Simulation summary

Within r2SCAN+rVV10, the reaction O-[C4H12NSi]* + MoO2Cl2 → O-MoO2Cl* + [C4H12NSi]Cl at a full inhibitor layer of bis(dimethylamino)dimethylsilane (bound by SiMe2(NMe2)2 + H* → SiC4H12N* + C2H7N; 3.1 per nm²), less one molecule per cell, on a-Ta₂O₅ (4.7 OH/nm²) (1.27 nm² cell) (remark: not checked against measurements; one patch of a glass that a learned potential made; the slab has a lower form) is found to have a ΔE_TS (vs. separated reactants) of 0.88 eV, an E_TS − E_IS, with the adsorbed state as initial state (IS) of 1.35 eV, a reaction energy to the adsorbed products, relative to the separated reactants of -0.19 eV and a reaction energy between isolated reactants and isolated products of -0.17 eV.